DFT results

We ran r²SCAN+rVV10 on an O vacancy with added 2 H near the interface of amorphous HfO2 on monolayer WSe2 (2.0 Å into the amorphous HfO2 from interface 1) (remark: one site in one model; shallow levels aren't counted; the passivant doesn't stay bonded at the defect; a nearby site is lower; a lower state of another sort isn't counted) and found that its stable defect charge at E_F = E_V of 1L-WSe2 is 4 e and its lowest-energy charge state when the Fermi level is at the conduction band edge of the WSe2 monolayer is 0.00 e.